First-principles data

Al2B2N3As (Cm), (010) surface, 4.0 Å film
functional: optB88-vdW
remark: doubtful: a label or description may not fit the structure that was computed
electron affinity (EA): 3.75 eV

La3ScO6 (Amm2), (010) surface, 18.7 Å film
functional: HSE12s+SOC
theoretical direct band gap: 4.125 eV